Computed values

When W at the Σ13(431)[-111] symmetric tilt GB in bcc Mo (substituting for Mo, 0.99 solute atoms per nm²) is calculated with DFT (r2SCAN) (remark: the solute's site lies off the boundary plane), the closest W-Mo approach is 2.66 Å, the net atomic charge of the W solute from Bader analysis is -0.17 e and the segregation-induced normal expansion of the grain boundary, relative to the undecorated boundary is 0.00 Å.